| Compound | Symmetry | Case | Method | Remark | Result |
|---|---|---|---|---|---|
| Ag5 Ba1 Zn2(010) surface | No. 71 | 11.4 Å film | HSE06 | doubtful: it includes the strain energy of another functional's geometry | γ_surf 0.68 J m-2 |
| FeCo14Ge | P4/mmm | neutral Co vacancy (site 1 of 5), 32-atom cell | r2SCAN | - | DOS within ~0.4 eV of EF 0.802 states/eV per atom; spin polarisation near the Fermi level -65.53 %; total spin magnetic moment of the cell 54.12 μ_B; highest spin moment of any atom 2.992 μ_B |
| Al1 In1 Sc1(11-20) surface | No. 187 | 13.9 Å film | HSE06 | - | DOS within ~0.2 eV of EF 0.378 states/eV per atom |
| InVO4 (indium vanadate) | - | thin film exposing the (001) face, about 7 Å thick, with Se for the outermost O | PBEsol | - | average nearest-neighbor distance 1.994 Å; thickness d from the bottommost to the topmost atom 8.399 Å; substituent–host nearest-neighbor distance in the film 2.441 Å |